## the aqueous cleavage of the Si-O bond of SiH(SiH3)2-OH (a cluster model of silicon) by F⁻, 3 further explicit waters, etchant at 1 mol/L, associative path
LC-ωPBE-D3(BJ)/SMD//B3LYP-D4 results
remark: this method missed its lab check; the change with temperature is unreliable
log10 of the pseudo-first-order Eyring rate constant per bond in s⁻¹ at 80 °C and 1 mol/L etchant: -2.0

## amorphous InGaZnO4, O atom (bonded to 2 Ga and 1 Zn; 2.49 Å from the defect) at an O vacancy holding two H (charge 0; as two H on metals; the missing O was bonded to 2 Ga and 1 Zn; nearest metals Ga at 1.9 Å, Zn at 2.1 Å, Ga at 2.5 Å, Ga at 3.1 Å and Zn at 3.4 Å)
DFT-r2SCAN results
remark: not checked against measurements; a learned potential made the glass; with the core hole its sign may differ
initial-state O 1s core-level shift (CLS) from the mean O binding energy in the defect-free film: -0.07 eV
change in the atom's initial-state O 1s binding energy on introducing the defect: -0.44 eV

## pair of neutral Be and Mo atoms in vacuum, lowest electronic state found, relative to the separate atoms
scalar-relativistic LDA results
remark: not checked against measurements
two-body interaction energy at 1.4 Å separation: 4.756 eV
two-body interaction energy at 1.5 Å separation: 2.896 eV
two-body interaction energy at 1.6 Å separation: 1.585 eV
two-body interaction energy at 1.8 Å separation: -0.115 eV
two-body interaction energy at 2 Å separation: -0.831 eV
two-body interaction energy at 2.2 Å separation: -1.306 eV

## fluorinated (-111)-oriented slab of monoclinic HfO2 with 18.3 × 10¹⁴ fluorine atoms per cm², reaction Hf(hfac)* + 3 F* → Hf vacancy + HfF3(hfac)(g) at a top Hf atom (originally bonded to already come out onto the surface, 6.3 Å from its site, and has 6 F), in a rebuilt form of the surface, 1.31 nm² cell
rev-vdW-DF2//r²SCAN+rVV10 results
remark: not checked against measurements; the surface has many rebuilt forms, and lower ones may exist; the surface is metastable, as it has a lower form
desorption energy of the volatile etch product: 2.30 eV